First-principles data

With r²SCAN with HSE06 band edges, we obtain for a Ta-on-Nb antisite defect in Li2TaNbO6 (R3) (in the growth that favours it most) (remark: further charges may be stable) a ΔE_f(q = +4) with the Fermi energy at the VBM of -3.48 eV, a ΔE_f(q = +3) with the Fermi energy at the VBM of -2.53 eV, a ΔE_f(q = +2) with the Fermi energy at the VBM of -1.58 eV and a ΔE_f(q = 0) with the Fermi energy at the VBM of -0.04 eV.